First-principles data

hybrid DFT (HSE06) predicts that BiTa3S6 [R-3c] has a volume of 20.5 Å^3/atom.
DFT (PBEsol) predicts that Mg4RhAu6Ga6 [#229] has a volume of 16.9 Å^3/atom.